First-principles data

According to TPSS, Ba3CaH4N4 (I4mm) has an orientationally averaged effective hole mass (harmonic average) of 0.886 m0.
At the PBEsol level, tetragonal In₂Ni₄Ti₄SbP (I4̄, no. 82) shows an arithmetic mean of the Voigt and Reuss shear moduli of 74.69 GPa, an aggregate Young's modulus Y (VRH) of 190.8 GPa, a C11 of 246.5 GPa, a C12 of 87.15 GPa and a C13 of 93.24 GPa.
At the PBEsol level, tetragonal SnAgBaNaS₄ (I4̄, no. 82) shows a calculated smallest direct gap of 1.489 eV.
According to HSE06, monoclinic Ge₅SSeTe₃ (Cm, no. 8) (biaxially strained by -1% in the (001) plane) (remark: doubtful: two programs disagree under PBEsol) has a distance from Te to its farthest first-shell neighbor of 3.257 angstrom.